Computed values

## carbon-doped oxide (SiCOH) with two CH3 for every three Si (amorphous Si$_{27}$C$_{18}$O$_{45}$H$_{54}$ model), reaction Si-O + H2 → Si-H + H-O of one molecule with one Si-O bond, scission of a representative 1.64 Å bond, with 3 O and 1 C around the attacked silicon and 2 Si subtending 138° at the leaving oxygen
r2SCAN+rVV10 results
remark: this method missed its lab check on reaction energies; the glass is a bond-switching model
ΔG$_r$ (T = 25 °C, p$_i$ = 1 bar for every gas): 1.70 eV
ΔG$_r$ (T = 400 °C, p$_i$ = 1 bar for every gas): 2.16 eV
ΔG$_r$ (T = 900 °C, p$_i$ = 1 bar for every gas): 2.76 eV

## glassy InGaZnO$_4$, reaction Ga-O + H2 → Ga-H + H-O of one molecule with one Ga-O bond, at one 2.11 Å bond picked as typical, with the attacked Ga bonded to 5 O, and the leaving O to 1 Zn, 2 In and 1 Ga at angles of 98°, 110° and 139° to the bond
r2SCAN+rVV10 results
remark: this method missed its lab check on reaction energies; a learned potential made the glass; other bonds change too; the search is unsure in glasses with a metal; reducing the cations instead may be far more favourable
ΔG$_r$ (T = 25 °C, p$_i$ = 1 bar for every gas): 1.56 eV
ΔG$_r$ (T = 400 °C, p$_i$ = 1 bar for every gas): 2.08 eV
ΔG$_r$ (T = 900 °C, p$_i$ = 1 bar for every gas): 2.79 eV

## organosilicate glass (SiCOH) with one methyl group to three Si (modelled as Si30C10O55H30), reaction Si-CH3 + H2O → Si-OH + CH4 of one molecule with one Si-CH3 bond, at one 1.83 Å bond picked for a low transition state, with the attacked Si bonded to 3 O and 1 C, and the leaving C to 3 H and 1 Si at angles of 109°, 111° and 113° to the bond
r2SCAN+rVV10 results
remark: this method missed its lab check on reaction energies; the glass is a bond-switching model
change in Gibbs free energy for reaction plus byproduct release to the gas at 1 bar per gaseous species and 25 °C: -1.19 eV
change in Gibbs free energy for reaction plus byproduct release to the gas at 1 bar per gaseous species and 400 °C: -1.11 eV
change in Gibbs free energy for reaction plus byproduct release to the gas at 1 bar per gaseous species and 900 °C: -0.99 eV

## phosphosilicate glass with one P to eight Si (modelled as Si32P4O74), reaction P-O + H2O → P-OH + H-O of one molecule with one P-O bond, at one 1.57 Å bond picked as typical, with the attacked P bonded to 4 O, and the leaving O to 1 P and 1 Si at an angle of 132° to the bond
r2SCAN+rVV10 results
remark: this method missed its lab check on reaction energies; the glass is a bond-switching model
ΔG$_r$ (T = 25 °C, p$_i$ = 1 bar for every gas): 0.51 eV
ΔG$_r$ (T = 400 °C, p$_i$ = 1 bar for every gas): 1.12 eV
ΔG$_r$ (T = 900 °C, p$_i$ = 1 bar for every gas): 1.88 eV